Compound & Theory & Remark & Result \\
\hline
O$_{ads}$ on Ru/Ag(111) capped with one monolayer of Rh (strain = +1.6%) & r2SCAN (VASP) & - & O adsorption energy at 1/4 ML -3.74 eV; O adsorption energy from 1/4 to 1/2 ML -3.81 eV; O adsorption energy from 1/2 to 1 ML -1.64 eV \\
O$_{ads}$ on Ni(111) (O$_{2}$ dose 106 L, dosing temperature 400 K) & kinetic Monte Carlo on r2SCAN (VASP) & - & oxygen coverage 0.43 ML \\
B for Si in plane 4 (site 2, with 2 Ge and 2 Si as neighbours) at a contact of amorphous Ti0.62(Si,Ge)0.38 on Si0.5Ge0.5, sample 1 & r2SCAN & - & volume added by the dopant -11.2 Å³; energy left once the dopant is taken out -6e-05 eV; volume change left once the dopant is taken out, in size 0.11 Å³ \\
single boron migration step along Si(2+)-O-Si(2+) at the interface of (001)-oriented Si with SiO$_{2}$ (model B, across site 18, bridge angle 147°, system charge +1) & PET-MAD (a learned potential) & - & migration barrier 1.62 eV \\
oxygen on a monolayer of Re on Pd(111) at +4% strain & BEEF-vdW (Quantum ESPRESSO) & - & O adsorption energy at 1/4 ML -4.02 eV; O adsorption energy from 1/4 to 1/2 ML -3.64 eV \\
Mo Σ9(114) grain boundary (structure 2) & r2SCAN (CP2K, on a learned potential's structure, mesh ang: 28, transmission mesh ang: 130) & - & specific resistance 0.951 fΩ m² \\
Σ13(510) Cu grain boundary with S at interstitial site 1 & LDA (SIESTA, on a learned potential's structure, single-ζ) & - & specific resistance 0.466 fΩ m² \\
Pb migration along the O–Ge–O path (Ge substituting for Si⁴⁺) at the Si(001)/SiO$_{2}$ interface (model A, around site 8, Si–O–Si angles of 134° and 125°) & HSE06 & - & formation energy relative to the atom in crystalline Si 1.61 eV; energy change in the hop -0.940 eV; migration barrier 0.21 eV \\
(110) twist grain boundary (Σ = 3) of Cu with O inserted interstitially in cavity 1 & LDA (CP2K, on a learned potential's structure, grid ry: 600, mesh ang: 28, transmission mesh ang: 130) & - & specific resistance 0.609 fΩ m² \\
O migrating along the Si⁰–Si³⁺–O path at the Si(111)/SiO$_{2}$ interface (model E, entry 50, Si–Si = 2.34 Å, Si–O–Si = 136°) & r2SCAN (VASP, on a learned potential's structure, repeats: 2x2x1) & - & formation energy relative to the atom in crystalline Si -0.93 eV \\
O/Ni/Ni/Cu(111) & the mean of r2SCAN and BEEF-vdW & - & O adsorption energy at 1/4 ML -2.47 eV; O adsorption energy from 1/4 to 1/2 ML -1.67 eV; O adsorption energy from 1/2 to 1 ML -0.26 eV; energy of swapping the top two layers under oxygen 0.00 eV/atom \\
atomic oxygen on a +3% strained Rh(111) surface & the mean of r2SCAN and BEEF-vdW & - & O adsorption energy at 1/4 ML -2.06 eV; O adsorption energy from 1/4 to 1/2 ML -1.66 eV; O adsorption energy from 1/2 to 1 ML -1.13 eV; change in work function at 1/4 ML 0.41 eV; upright O vibration at 1/4 ML 409 cm⁻¹; energy of swapping the top two layers under oxygen 0.00 eV/atom \\
a Σ11(113) grain boundary in Rh with C in hole 1 and H in hole 2 & r2SCAN & - & excess volume 0.692 Å; specific resistance 0.511 fΩ m² \\
O$_{ads}$ on Ru(0001) (O$_{2}$ dose 100 L, dosing temperature 300 K) & r2SCAN (VASP) & - & adsorption energy of the last O atoms -2.06 eV; mean O adsorption energy -2.57 eV \\
C_Si at the a-Ti$_{0.50}$Si$_{0.50}$/Si contact (plane 3, site 3, 4 Si neighbours, sample 7) & r2SCAN & - & volume added by the dopant -13.0 Å³; energy left once the dopant is taken out 0.016 eV; volume change left once the dopant is taken out, in size 2.2 Å³ \\
Cu Σ17(410) grain boundary & r2SCAN (CP2K, on a learned potential's structure, mesh ang: 28, transmission mesh ang: 130) & - & specific resistance 0.128 fΩ m² \\
oxygen on a +2.7% strained copper (111) surface with a layer of palladium just beneath the top atomic layer & the mean of r2SCAN and BEEF-vdW & a layer is far from its own lattice & O adsorption energy at 1/4 ML -1.88 eV; O adsorption energy from 1/4 to 1/2 ML -0.57 eV; energy of swapping the top two layers under oxygen 0.46 eV/atom \\
Ge diffusion step along Si(+1)–O–C (substitutional C at the Si(+2) position) at crossing 10 (139° Si–O–Si angle) of the +4.2%-strained model A Si(110)–SiO$_{2}$ boundary & r2SCAN (VASP, relaxed, arrangements: 3, test path: True) & - & migration barrier 1.47 eV \\
S-doped W Σ3(111) grain boundary (tight substitutional site, 2-fold cell) & r2SCAN (VASP, on a learned potential's structure, cutoff ev: 450, mesh ang: 32, semicore: True) & - & segregation energy per defect -2.36 eV \\
Mo Σ11(332) grain boundary substitutionally co-doped with O (loose site) and S (tight site) & HSE06 (our DFT code, on a learned potential's structure, mesh ang: 32) & - & segregation energy per defect -1.80 eV \\
O$_{ads}$ on W(110) (O$_{2}$ dose 13.7 L, dosing temperature 350 K) & kinetic Monte Carlo on r2SCAN (VASP) & - & oxygen coverage 0.30 ML \\
Σ13(510) W grain boundary co-doped with B in interstitial position 1 and Si on the open W site & LDA (CP2K, on a learned potential's structure) & - & specific resistance 1.191 fΩ m² \\
rough Si(001)/SiO$_{2}$ interface with As hopping via Si³⁺-O-Si³⁺ (site 21, θ(Si-O-Si) = 146°) & HSE06 (CP2K, on relaxed structures, arrangements: 3, cutoff ry: 1400, force limit: 0.02) & - & formation energy relative to the atom in crystalline Si 3.79 eV \\
Ga for Si in the film (site 1, with 2 Ti and 4 Si as neighbours) at a contact of amorphous Ti0.50Si0.50 on Si, sample 6 & r2SCAN (VASP, unrelaxed) & - & segregation energy from the bulk -0.81 eV; shift of the electron barrier 0.157 eV \\